compound  symmetry  system  theory  remark  ¹⁷O hyperfine coupling (A<sub>xx</sub> + A<sub>yy</sub> + A<sub>zz</sub>)/3 [MHz]  electron–nuclear dipolar coupling constant T for ¹⁷O (A∥ = A<sub>iso</sub> + 2T) [MHz]  ¹⁷O quadrupole coupling constant [MHz]  electric field gradient asymmetry parameter  integrated spin magnetization in the atom's Voronoi volume [electrons]  s-orbital spin population in the atom's PAW sphere [electrons]
monoclinic HfO2  P21/c  N on O's site next to interstitial Cu, charge -1, spin 1/2, on the O site with 4 Hf at a mean 2.20 Å, about C1 symmetry, nucleus: O with 1 Cu at 1.97 Å and 3 Hf at 2.10 to 2.20 Å, 1.97 Å from the atom with the most spin  HSE06  this charge is never the stable one  -23.2  -10.4  -1.76  0.68  0.064  0.003